Calculated properties

Compound & Symmetry & Case & Method & Average volume per atom [A^3/atom] \\
\hline
TlCoF₄ & P4/mmm, no. 123 & - & r²SCAN+U & 16 \\
Cs₆Cu₃Cl₁₀ & P1, no. 1 & - & r²SCAN+rVV10 & 29 \\
SrCuSi₂O₆ & P1̄, no. 2 & - & r²SCAN+rVV10 & 13 \\
La₂Al₂Br & R3̄m, no. 166 & - & PBE & 28 \\
LiTlSe₂ & P3̄m1, no. 164 & - & r²SCAN+rVV10 & 22 \\
Rb₂Na₄Te₃ & I4/mmm, no. 139 & - & r2SCAN & 36 \\
FeGeO₃(OH) & P2₁, no. 4 & - & r²SCAN+U & 9 \\
LaYGe3 & Cmme & - & r2SCAN & 24 \\
(SOCl₂)₂(Cl₂) & C2/m, no. 12 & - & r2SCAN & 29 \\
YPtSi & P6̄m2, no. 187 & - & r2SCAN & 20 \\
As₂Te₉Cl₄ & C2, no. 5 & - & r²SCAN+D4 & 35 \\
TaNb4MoPt2 & P-4m2 & - & r²SCAN+rVV10 & 17 \\
NiCoTe2 & P-3m1 & - & r2SCAN & 19 \\
LaZr₂S₄ & P2/m, no. 10 & - & r2SCAN & 23 \\
CsCuF₄ & P4/mbm, no. 127 & - & r2SCAN & 16 \\
Tl₃Hg₂Sc₂F₁₁ & Cmmm, no. 65 & spin-unpolarized & r²SCAN+rVV10 & 18 \\
NaMnAlAs₂ & P4̄m2, no. 115 & - & r2SCAN & 24 \\
zirconium nitride fluoride & R3̄m, no. 166 & - & r2SCAN & 12 \\
LiBe(SO4)F & Cc & - & r2SCAN & 12 \\
TlAlSi₂S₆ & P1, no. 1 & - & r²SCAN+rVV10 & 22 \\
Lu(SeO3)F & P21/m & - & r2SCAN & 16 \\
chromium(III) fluoride & Fd3̄m, no. 227 & - & r²SCAN+U & 16 \\
NaU₂O₆ & R3, no. 146 & - & r²SCAN+U & 16 \\
KFeH₃ & P6₃/mmc, no. 194 & - & PBE & 13 \\
ZrH2Si2O5 & C2 & - & r²SCAN+D4 & 16 \\
Sr₂S & P3̄m1, no. 164 & - & PBE & 37 \\
Li₂BaSi₂ & I4/mmm, no. 139 & - & r2SCAN & 22 \\
NaB2PO6 & P21 & - & r2SCAN & 10 \\
Na2PbTiO4 & C2 & no spin & r2SCAN & 15 \\
NaBiTe₂ & R3̄m, no. 166 & - & HSEsol & 32 \\
Pd₃Pb₂S₂ & Cmcm, no. 63 & - & r2SCAN & 21 \\
Tm2Pt4CdIn & P4/mmm & - & PBE & 19 \\